Simulation summary

Crystal	Space group	System	Theory	Remark	Result
HF + GeH(OH)<sub>2</sub>(GeH<sub>3</sub>) → H<sub>2</sub> + GeF(OH)<sub>2</sub>(GeH<sub>3</sub>) (in water)	-	solutes in molecular (undissociated) form, 1 M in pure water, implicit solvation only	LC-ωPBE-D3(BJ)/SMD//B3LYP-D4	checked against only a few measurements; the continuum hydrates HF too weakly	Gibbs energy of reaction at 25 °C -51.9 kJ/mol
pristine anatase TiO<sub>2</sub>(101)	-	ordered monolayer of the thiol C18H38S (R-SH → RS* + H*, R = octadecyl, H* on a surface anion), packing density 3.45 molecules/nm², 2 per supercell	optB88-vdW on rev-vdW-DF2 geometries	this kind of calculation missed its lab check; such changes were mostly too negative; protons moved, so the layer isn't quite the equation's product	change in work function on coating (the step in the vacuum level, with no band bending) -1.71 eV
clean alpha-Al<sub>2</sub>O<sub>3</sub> (0001)	-	ordered monolayer of the phosphonic acid C18H39O3P (R-PO(OH)2 → RPO3H* + H*, R = octadecyl, H* on a surface anion), packing density 5.11 molecules/nm², 1 per supercell	rev-vdW-DF2	not checked against measurements; protons moved, so the layer isn't quite the equation's product; includes a rearrangement of the surface	reaction energy per molecule (from the uncoated surface and the gas, negative if favourable) -4.73 eV; reaction energy per area (from the uncoated surface and the gas, negative if favourable) -24.2 eV/nm²
the reaction CH3CH* + O* → CH3C* + OH* on Co(0001)	-	-	rev-vdW-DF2	not checked against measurements	reaction energy (each species adsorbed separately) -0.28 eV
gaseous CI	-	-	ωB97M-V//PBE0-D3(BJ)	-	ground-state spin multiplicity 2
N_O defect in a-In-Ga-O (In/Ga = 1/2)	-	O site, d(Ga–O) = 1.84, 1.88 Å and d(In–O) = 2.17 Å in the defect-free cell	DD-PBE0	a learned potential made the glass; not checked against measurements, and a related check on crystals missed; a single hole may be bound too weakly; one site in one model	transition level below conduction band (0/-1) 1.31 eV; transition level above valence band (0/-1) 2.48 eV
aqueous conversion of [Te(C6H5O7)(OH)4]⁻ (octahedral, singlet, ligand bound by 1 alcohol O and 1 carboxyl O, protonated at carboxyl O) to [TeO(C6H6O7)(OH)3]⁻ (octahedral, singlet, ligand bound by 1 alcohol O and 1 carboxyl O, protonated at carboxyl O ×2)	-	balanced by liquid water; ligand, in any protonation state: citrate	PBE0-D3(BJ)/SMD//B3LYP-D4 with no outer waters	not checked against measurements	standard Gibbs energy change at 25 °C 3.6 kJ/mol
gaseous Si(CF3)3	-	name: tris(trifluoromethyl)silicon	ωB97M-V//ωB97X-D3(BJ)	-	change in the cation's energy on relaxing from the neutral's geometry (the cation is rearranged) -4.00 eV; change in the anion's energy on relaxing from the neutral's geometry -0.81 eV
non-crystalline Si<sub>3</sub>N<sub>4</sub> with 4.3 surface NH<sub>2</sub> and 4.3 surface NH per square nanometer	-	reaction [C4H6O2]H* + RuO4 → [C4H6O2]ORuO2(OH)* at a full inhibitor layer of butanoic acid (bound by nPrCOOH + NH2* → C4H7O2* + NH3; 4.3 per nm²), less one molecule per cell,, 1.16 nm² supercell, gas pressure 10 Pa	transition-state theory on HSE06-D3(BJ)//r2SCAN+rVV10	not checked against measurements; its edge-sharing tetrahedra may be unusually reactive; its electronic state is in doubt; one patch of a glass that a learned potential made; the slab has a lower form; with estimated vibrations	Arrhenius activation energy of the reaction from the adsorbed state (250 °C) 0.82 eV; log10 of the rate constant of the reaction from the adsorbed state in s⁻¹ (250 °C) 4.4; log10 of the reverse rate constant in s⁻¹ (250 °C) -9.3; log10 of the reaction probability per collision (250 °C) -8.4
a-InGaZnO (In:Ga:Zn = 1:3:2)	-	Ga atom (bonded to 4 O; 2.43 Å from the defect) at interstitial H (charge +1; as a hydroxyl; nearest metals Zn at 2.4 Å, Ga at 2.4 Å, In at 2.7 Å, Zn at 3.1 Å and In at 3.1 Å)	r²SCAN	not checked against measurements; a learned potential made the glass; without the cell's charged background, about 0.2 eV higher per unit of positive charge; with the core hole its sign may differ	initial-state Ga 1s binding-energy shift (relative to its element's mean in the defect-free film) 0.23 eV; initial-state Ga 1s binding-energy shift (relative to the same atom without the defect) 0.08 eV
N_O in a-InGaZnO<sub>4</sub> (cooling rate 270 K/ps)	-	averaged across sites	HSE06 (relaxed in HSE06)	a learned potential made the glass; not checked against measurements, and a related check on crystals missed	effective correlation energy U -0.15 eV
gas-phase dissociation GaMeI → GaMe + I	-	-	ωB97M-V//ωB97X-D3(BJ)	not checked against measurements	bond dissociation energy at 0 K 1.59 eV
H at an O vacancy site in amorphous In Zn oxide with In and Zn in the atomic ratio 1:2	-	H attached to both Zn (1.71 Å) and In (1.96 Å), 2.69 Å from the closest O, charge state q = -1	r²SCAN	a learned potential made the glass; this method's wavenumbers just missed their lab check	highest harmonic wavenumber of H 1479 cm-1; Bader charge of H -0.48 e
CoSi<sub>2</sub>	#225	interstitial Al diffusion	RPBE on r2SCAN geometries	not checked against measurements	migration barrier (in all three dimensions) 2.61 eV; solution energy at the highest saddle (against bulk Al) 3.64 eV
H<sub>2</sub>SO<sub>4</sub>-assisted Si-O hydrolysis step in aqueous etching of SiO<sub>2</sub> (modeled by the Si(OH)<sub>3</sub>-OSi(OH)<sub>3</sub> cluster)	-	associative route in 1 M pre-associated etchant with 3 extra explicit solvent waters	r2SCAN-D4/SMD//B3LYP-D4	this method missed its lab check; in ωB97M-V/SMD it lies below a neighboring minimum, so is no barrier from that side	Gibbs energy of the first transition state relative to the separated reactants (Si-O forms, 25 °C) 49.9 kJ/mol
H atom loss from gaseous RuHF to form RuF	-	-	r2SCAN-D4//ωB97X-D3(BJ)	not checked against measurements; a ground state's spin is unsure	bond dissociation energy at 0 K 2.86 eV